Simulation summary

Mg3CaO12 in C2, No. 5 was studied in HSE06, where its energy of mixing from CaO3 and MgO3 in the Aea2 structure equals -4.441 meV/atom.